{"formula": "TiN(100) (Fm-3m) on a BaSe3(100) (P-42_1m) substrate", "xc": "r2SCAN+rVV10", "remark": "this method failed a lab check: work of separation", "ideal work of separation [J m⁻²]": 0.795}
{"formula": "AgAlSe2(101) (I-42d) on a MoSe2(0001) (P6_3/mmc) substrate", "xc": "r2SCAN+rVV10", "ideal work of separation [J m⁻²]": 0.272, "shortest interatomic distance across the interface [Å]": 2.98, "interface dipole potential [eV]": 0.186}
{"formula": "Ag(110) (Fm-3m) on a Ta(110) (Im-3m) substrate, lattice match 2", "xc": "r2SCAN+rVV10", "ideal work of separation [J m⁻²]": 3.00, "shortest interatomic distance across the interface [Å]": 2.76, "work function of Ag minus that of Ta [eV]": -0.812}
{"formula": "GaN(11-20) (P6_3mc) on a CdCN2(01-12) (R-3m) substrate", "xc": "r2SCAN+rVV10", "ideal work of separation [J m⁻²]": 0.799, "shortest interatomic distance across the interface [Å]": 2.01, "interface dipole potential [eV]": 0.650}
{"formula": "YbPd(111) (Pm-3m) on an Al2O3(0001) (R-3c) substrate", "xc": "r2SCAN+rVV10", "remark": "this method failed a lab check: work of separation", "ideal work of separation [J m⁻²]": 2.98}
{"formula": "MgCu2(100) (Fd-3m) on a TaMoN(001) (P4/nmm) substrate", "xc": "r2SCAN+rVV10", "ideal work of separation [J m⁻²]": 1.79, "shortest interatomic distance across the interface [Å]": 2.02, "work function of MgCu2 minus that of TaMoN [eV]": 1.63}
{"formula": "Ti2GaN(0001) (P6_3/mmc) on a Fe(110) (Im-3m) substrate, lattice match 3", "xc": "r2SCAN+rVV10", "ideal work of separation [J m⁻²]": 5.21, "shortest interatomic distance across the interface [Å]": 2.46, "work function of Ti2GaN minus that of Fe [eV]": -0.148}
{"formula": "P4/mmm NbIr(110) on Fm-3m Ca(100), fit 3", "xc": "r2SCAN+rVV10", "ideal work of separation [J m⁻²]": 2.19, "shortest interatomic distance across the interface [Å]": 2.73, "work function of NbIr minus that of Ca [eV]": 1.74}
{"formula": "P4/nmm InBi(001) on P-6m2 WC(11-20)", "xc": "r2SCAN+rVV10", "ideal work of separation [J m⁻²]": 1.93, "shortest interatomic distance across the interface [Å]": 2.31, "work function of InBi minus that of WC [eV]": -0.407}
{"formula": "Cu3Sn(100) (Pmmn) on a TaO2(100) (P4_2/mnm) substrate", "xc": "r2SCAN+rVV10", "ideal work of separation [J m⁻²]": 0.964, "shortest interatomic distance across the interface [Å]": 2.04, "work function of Cu3Sn minus that of TaO2 [eV]": -0.0384}
{"formula": "Bi2OS2(001) (P4/nmm) on a MgSe(100) (Fm-3m) substrate", "xc": "r2SCAN+rVV10", "ideal work of separation [J m⁻²]": 0.833, "shortest interatomic distance across the interface [Å]": 2.70, "interface dipole potential [eV]": -0.0683}
{"formula": "ZrO2(110) (Fm-3m) on an InAs(110) (F-43m) substrate, lattice match 2", "xc": "r2SCAN+rVV10", "ideal work of separation [J m⁻²]": 0.760, "shortest interatomic distance across the interface [Å]": 2.08, "interface dipole potential [eV]": -1.58}